DFT results

ordered Hf<sub>0.5</sub>Zr<sub>0.5</sub>N (010) surface in C2/m, d<sub>slab</sub> = 4.8 Å
functional: DFT (r2SCAN)
density of states within about 0.2 eV of the Fermi energy: 0.610 states/eV per atom

CoRu in Cmcm
functional: r2SCAN+rVV10
density of states within about 0.2 eV of the Fermi energy: 1.215 states/eV per atom
mean Fermi velocity ⟨v<sub>F</sub>⟩: 2.667 10⁵ m/s

delta-Al<sub>3</sub>Ni<sub>2</sub>
functional: DFT (PBEsol)
density of states within about 0.2 eV of the Fermi energy: 0.263 states/eV per atom

titanium monosilicide (100) surface in Cmmm, d<sub>slab</sub> = 9.1 Å
functional: DFT (PBEsol)
remark: doubtful
density of states within about 0.2 eV of the Fermi energy: 0.779 states/eV per atom

Zr<sub>2</sub>CN in P4/mmm
functional: DFT (PBEsol)
density of states within about 0.2 eV of the Fermi energy: 0.249 states/eV per atom
mean Fermi velocity ⟨v<sub>F</sub>⟩: 8.001 10⁵ m/s

RhCoAl2 in P4/mmm, (110) surface, 6.2 Å film
functional: DFT (PBE)
density of states within about 0.2 eV of the Fermi energy: 0.564 states/eV per atom
spin polarisation near the Fermi level: -17.90 %
largest local magnetic moment (spin contribution): 0.441 Bohr magnetons

RuCo<sub>2</sub>, thin (100)-oriented layer, ~9 Å thick ({10-12} of the parent hexagonal lattice), outermost Co replaced by Rh
functional: DFT (PBEsol)
remark: doubtful
density of states within about 0.2 eV of the Fermi energy: 1.370 states/eV per atom

β-niobium subnitride (10-10) surface, d<sub>slab</sub> = 13.7 Å
functional: DFT (r2SCAN)
density of states within about 0.2 eV of the Fermi energy: 0.576 states/eV per atom

Mo<sub>2</sub>Re (001) surface in Fmmm, d<sub>slab</sub> = 13.2 Å
functional: DFT-LDA
density of states within about 0.2 eV of the Fermi energy: 1.087 states/eV per atom

Fe2P-type dipalladium silicide
functional: DFT (PBEsol)
density of states within about 0.2 eV of the Fermi energy: 0.198 states/eV per atom

W<sub>5</sub>Mo<sub>2</sub> (001) surface in C2/m, d<sub>slab</sub> = 5.3 Å
functional: optB88-vdW
density of states within about 0.2 eV of the Fermi energy: 1.134 states/eV per atom

TiTaGe2Si2 in C2, (100) surface, 10.6 Å film
functional: DFT (r2SCAN)
density of states within about 0.2 eV of the Fermi energy: 0.453 states/eV per atom

CsCl-type LiAg (110) surface, d<sub>slab</sub> = 13.4 Å
functional: DFT (r2SCAN)
remark: doubtful
density of states within about 0.2 eV of the Fermi energy: 0.302 states/eV per atom

CaPd<sub>2</sub>Ge<sub>2</sub> in I4/mmm
functional: DFT (PBEsol)
density of states within about 0.2 eV of the Fermi energy: 0.512 states/eV per atom

CoAl<sub>2</sub> in P-3m1
functional: DFT-LDA
density of states within about 0.2 eV of the Fermi energy: 0.682 states/eV per atom
mean Fermi velocity ⟨v<sub>F</sub>⟩: 4.131 10⁵ m/s
spin polarisation near the Fermi level: 0.39 %
largest local magnetic moment (spin contribution): 0.282 Bohr magnetons

TaNb<sub>2</sub> (001) surface in Fmmm, d<sub>slab</sub> = 7.0 Å
functional: DFT (PBE)
density of states within about 0.2 eV of the Fermi energy: 1.218 states/eV per atom